Computed values

| Formula | Case | Method | Result |
|---|---|---|---|
| Si–Pb pair (neutral atoms, isolated) | lowest-energy state found, μ > 0 for Pb(δ+) polarity | scalar-relativistic r2SCAN | electric dipole moment μ(r = 2 Å) 0.82 D; electric dipole moment μ(r = 2.2 Å) 1.05 D |
| gaseous CrBr3 | name: chromium tribromide | ωB97M-V without VV10//ωB97X-D3(BJ) | dipole moment μ 0.85 D |
| gaseous [CrO2Cl2]2 | - | PBE0-D3(BJ) | molecular dipole moment 0.00 D; highest occupied molecular orbital (HOMO) energy -9.76 eV; computed HOMO/LUMO gap, ΔEH-L 4.81 eV; zero-point vibrational energy 55.6 kJ mol⁻¹; S°_298 506 J/(mol K); ω of the strongest IR band (harmonic) 1134 cm⁻¹ |
| gaseous PH2(vinyl) | name: vinylphosphine | ωB97M-V without VV10//ωB97X-D3(BJ) | dipole moment μ 1.01 D |
| gaseous SiF4(thf) | thf: tetrahydrofuran | PBE0-D3(BJ) | molecular dipole moment 5.12 D; highest occupied molecular orbital (HOMO) energy -8.65 eV; computed HOMO/LUMO gap, ΔEH-L 8.25 eV; zero-point vibrational energy 346.5 kJ mol⁻¹; S°_298 435 J/(mol K); ω of the strongest IR band (harmonic) 892 cm⁻¹ |
| gaseous MoO(NH2)(OH)I2 | - | ωB97X-D3(BJ) | μ 2.36 D |
| gaseous W(OSiH2OSiH2Cl)Cl4 | - | ωB97X-D3(BJ) | μ 2.80 D |
| gaseous GaMe2(NiPr2) | - | PBE0-D3(BJ) | molecular dipole moment 0.22 D; highest occupied molecular orbital (HOMO) energy -5.95 eV; computed HOMO/LUMO gap, ΔEH-L 5.63 eV; zero-point vibrational energy 700.3 kJ mol⁻¹; S°_298 515 J/(mol K); ω of the strongest IR band (harmonic) 1225 cm⁻¹ |
| an isolated pair of neutral K and In atoms | lowest electronic state found, positive if the In end is positive | scalar-relativistic r2SCAN | electric dipole moment μ(r = 0.6 Å) -3.31 D; electric dipole moment μ(r = 0.7 Å) -2.66 D; electric dipole moment μ(r = 0.8 Å) -2.56 D; electric dipole moment μ(r = 0.9 Å) -3.21 D; electric dipole moment μ(r = 1 Å) -4.17 D; electric dipole moment μ(r = 1.1 Å) -5.14 D |
| gaseous PtHCl(CO)2 | - | ωB97X-D3(BJ) | μ 4.23 D |
| gaseous TaCl4(NC4H8) | NC4H8: pyrrolidino | PBE0-D3(BJ) | molecular dipole moment 5.03 D; highest occupied molecular orbital (HOMO) energy -7.79 eV; computed HOMO/LUMO gap, ΔEH-L 4.95 eV; zero-point vibrational energy 327.7 kJ mol⁻¹; S°_298 487 J/(mol K); ω of the strongest IR band (harmonic) 354 cm⁻¹ |
| gaseous POBr | name: bromooxophosphorus | ωB97M-V without VV10//ωB97X-D3(BJ) | dipole moment μ 1.92 D |
| gaseous AlMeI | name: iodo(methyl)aluminium | ωB97M-V without VV10//ωB97X-D3(BJ) | dipole moment μ 2.05 D |
| gaseous Ru(OAc)2 | name: bis(acetato)ruthenium | ωB97M-V without VV10//ωB97X-D3(BJ) | dipole moment μ 0.15 D |
| gaseous WHI(CO)5 | - | ωB97X-D3(BJ) | μ 2.46 D |
| gaseous CoH(SiHCl2)Cp(CO) | - | ωB97X-D3(BJ) | μ 4.25 D |
| gaseous SiH(NHtBu) | name: (tert-butylamido)hydridosilicon | ωB97M-V without VV10//ωB97X-D3(BJ) | dipole moment μ 2.26 D |
| Ne–Ca pair (neutral atoms, isolated) | lowest-energy state found, μ > 0 for Ca(δ+) polarity | scalar-relativistic r2SCAN | electric dipole moment μ(r = 0.4 Å) 0.65 D; electric dipole moment μ(r = 0.45 Å) 0.51 D; electric dipole moment μ(r = 0.5 Å) 1.00 D; electric dipole moment μ(r = 0.6 Å) 1.12 D; electric dipole moment μ(r = 0.7 Å) 1.44 D; electric dipole moment μ(r = 0.8 Å) 1.19 D |
| an isolated pair of neutral Br and Mo atoms | lowest electronic state found, positive if the Mo end is positive | scalar-relativistic r2SCAN | electric dipole moment μ(r = 0.3 Å) -0.43 D; electric dipole moment μ(r = 0.35 Å) -0.93 D; electric dipole moment μ(r = 0.4 Å) -0.90 D; electric dipole moment μ(r = 0.45 Å) 0.58 D; electric dipole moment μ(r = 0.5 Å) -1.19 D; electric dipole moment μ(r = 0.6 Å) -2.50 D |
| gaseous Ti(NEtMe)4 | - | PBE0-D3(BJ) | molecular dipole moment 0.10 D; highest occupied molecular orbital (HOMO) energy -5.70 eV; computed HOMO/LUMO gap, ΔEH-L 5.26 eV; zero-point vibrational energy 1155.6 kJ mol⁻¹; S°_298 714 J/(mol K); ω of the strongest IR band (harmonic) 2969 cm⁻¹ |
| gaseous TiMe3 | - | PBE0-D3(BJ) | molecular dipole moment 1.02 D; highest occupied molecular orbital (HOMO) energy -5.66 eV; computed HOMO/LUMO gap, ΔEH-L 4.39 eV; zero-point vibrational energy 264.2 kJ mol⁻¹; S°_298 382 J/(mol K); ω of the strongest IR band (harmonic) 586 cm⁻¹ |
| Mg–Ba pair (neutral atoms, isolated) | lowest-energy state found, μ > 0 for Ba(δ+) polarity | scalar-relativistic r2SCAN | electric dipole moment μ(r = 1.1 Å) 5.12 D; electric dipole moment μ(r = 1.2 Å) 4.93 D; electric dipole moment μ(r = 1.3 Å) 4.74 D; electric dipole moment μ(r = 1.4 Å) 4.81 D; electric dipole moment μ(r = 1.5 Å) 5.02 D; electric dipole moment μ(r = 1.6 Å) 5.30 D |
| gaseous Sb(SiH3)3 | - | PBE0-D3(BJ) | molecular dipole moment 0.07 D; highest occupied molecular orbital (HOMO) energy -7.13 eV; computed HOMO/LUMO gap, ΔEH-L 6.39 eV; zero-point vibrational energy 195.0 kJ mol⁻¹; S°_298 411 J/(mol K); ω of the strongest IR band (harmonic) 844 cm⁻¹ |
| gaseous GaMe2(AsH3) | name: (arsine)dimethylgallium | ωB97M-V without VV10//ωB97X-D3(BJ) | dipole moment μ 2.41 D |